{"compound": "monoclinic Al₅Pt₁₁", "space_group": "P2/m, #10", "system": "neutral Pt vacancy (V_Pt) (site 5 of 7), 32-atom simulation cell, Pt-rich chemical potentials", "method": "HSE06", "remark": "doubtful: it includes the strain energy of another functional's geometry", "formation energy E_f [eV]": 2.1}
{"compound": "monoclinic Pb₄SSe₄Sn(110) surface", "space_group": "C2/m, #12", "system": "8.1-Å-thick slab", "method": "r2SCAN", "valence band maximum below the vacuum level [eV]": 4.9}
{"compound": "3R-CuInO₂", "method": "LDA", "theoretical widest band gap in the vicinity of the Fermi level [eV]": 0.259, "theoretical energy gap between occupied and unoccupied states [eV]": 0.259}
{"compound": "Hf2Sn", "system": "(001) film, about 14 Å thick, with Ti for the outermost Hf", "method": "r2SCAN", "DOS within ~0.2 eV of EF [states/eV per atom]": 1.379}
{"compound": "tetragonal F₂OSb₂Sr₂Zr₂", "space_group": "I4/mmm, #139", "method": "SevenNet-0 (machine-learned potential)", "remark": "without LO-TO splitting", "top zone-centre optical mode [1/cm]": 279}
{"compound": "Hf3ZrRh2", "space_group": "P4/mmm", "method": "PBEsol", "DOS within ~0.2 eV of EF [states/eV per atom]": 0.784, "arithmetic mean of the Voigt and Reuss shear moduli [GPa]": 55.60, "VRH-averaged elastic modulus E [GPa]": 148.4, "elastic tensor component C11 [GPa]": 222.3, "elastic tensor component C12 [GPa]": 138.3, "elastic tensor component C13 [GPa]": 110.5}
{"compound": "In6NPSb4", "space_group": "Pmm2", "system": "neutral In vacancy (next to 2 P and 2 Sb), 24-atom cell", "method": "r²SCAN+SOC", "DOS within ~0.4 eV of EF [states/eV per atom]": 0.389}
{"compound": "Tl2SeCl2Br4", "space_group": "I4/m", "system": "neutral Se vacancy, 36-atom cell", "method": "DSH", "remark": "doubtful: the cell's symmetry or starting geometry may have kept it from a lower structure", "theoretical widest band gap in the vicinity of the Fermi level [eV]": 1.855, "theoretical energy gap between occupied and unoccupied states [eV]": 1.855}
{"compound": "Sr3MgIn", "space_group": "C2/c", "system": "Si substituting for In, 1 in 6", "method": "HSE06", "DOS within ~0.4 eV of EF [states/eV per atom]": 0.562}
{"compound": "tetragonal BaPRuZn(100) surface", "space_group": "P4/nmm, #129", "system": "5.9-Å-thick slab", "method": "PBEsol", "surface energy γ [J m-2]": 1.0}
{"compound": "cubic Ir₂Yb", "space_group": "Fd3̄m, #227", "system": "neutral antisite Ir on the Yb sublattice (Ir_Yb), 24-atom simulation cell, Ir-rich chemical potentials", "method": "PBEsol", "formation energy E_f [eV]": 2.3}
{"compound": "RuSc₂Sn", "system": "(110)-oriented slab, ≈9-Å-thick layer with the outermost Ru substituted by Fe, indices in the ordered crystal's lattice basis", "method": "PBEsol", "work function φ [eV]": 3.9}